First-principles data

According to HSE06, the (010) surface of HgGeSe (Pmn21) (ending in Hg over Ge, from the bulk band edges) has an IP of 4.64 eV.

At the r²SCAN level, the (310) surface of In4Sn3O12 (P1) (ending in SnO3 over In3Sn2O6, from the bulk band edges) shows an IP of 6.86 eV.

At the r2SCAN+rVV10 level, the (0001) surface of 2H-MoSe2 (P63/mmc) (ending in Se over Mo, from the bulk band edges) shows an IP of 5.21 eV.

According to r2SCAN+rVV10, the (101) surface of USb$_2$O$_6$ (C2/m, No. 12) (O (out of SbO$_2$) termination above O, SbO (out of SbO$_2$) and U, from the bulk band edges) has an IP of 6.26 eV.

At the HSE06 level, the (001) surface of Zn$_2$GeSiN$_4$ (P2$_1$, No. 4) (N termination above ZnGe, from the bulk band edges) shows an IP of 7.00 eV.

At the r2SCAN+rVV10 level, the (210) surface of dipotassium tritelluride (Pnma, No. 62) (KTe termination above Te, from the bulk band edges) shows an IP of 4.01 eV.

According to HSE06, the (11$\bar{1}$) surface of AlCuSeS (Cc, No. 9) (S termination above Al, from the bulk band edges) has an IP of 6.11 eV.

At the HSE06 level, the (001) surface of β-magnesium molybdate (2 O termination above Mg (out of MgO) and 2 O, from the bulk band edges) shows an IP of 8.70 eV.

At the HSE06 level, the (0001) surface of Cr$_2$SeS$_3$ (P3m1, No. 156) (S termination above Cr and Se, from the bulk band edges) shows an IP of 7.04 eV.

According to HSE06, the (001) surface of Cu$_4$Y$_4$K$_2$Se$_9$ (C2/m, No. 12) (Se termination above KCu, from the bulk band edges) has an IP of 4.74 eV.

At the HSE06 level, the (100) surface of CeHf7O16 (P-1) (ending in O over O and 2 O, from the bulk band edges) shows an IP of 6.59 eV.

At the HSE06 level, the (100) surface of BaNi(SO4)2 (C2/m) (ending in O over O, from the bulk band edges) shows an IP of 8.83 eV.

At the HSE06 level, the (001) surface of baddeleyite-type NbON (P21/c) (ending in N over O, from the bulk band edges) shows an IP of 7.68 eV.

At the r2SCAN+rVV10 level, the (011) surface of In$_2$BaTe$_2$S$_2$ (Cccm, No. 66) (Te termination above S, from the bulk band edges) shows an IP of 5.94 eV.

At the r2SCAN+U level, the (2-1-14) surface of CoSnTeO6 (P-31c) (ending in half a plane of O over half a plane of O and O, from the bulk band edges) shows an IP of 7.89 eV.

According to r²SCAN, the (101) surface of Zn$_2$OSe (I$\bar{4}$2d, No. 122) (a half-occupied layer of Zn termination above Se, from the bulk band edges) has an IP of 6.01 eV.